DFT results

| compound | system | theory | remark | ground-state IAO charge of C [e] |
|---|---|---|---|---|
| HfO2/SiO2 on s-Si0.75Ge0.25(001) (pseudomorphic to Si) | added C atom (bonded to 3 H at 1.08 to 1.09 Å and 1 Si at 1.86 Å; 0.3 Å into the amorphous SiO2 from the Si0.75Ge0.25/SiO2 interface at the channel's upper face) at a Si dangling bond (backed by one Ge, one O and one Si) with added CH3 (charge 0; 0.2 Å into the amorphous SiO2 from the Si0.75Ge0.25/SiO2 interface at the channel's upper face) in a stack | HSE | one small model of the interface; the alloy is an ordered stand-in | -0.77 |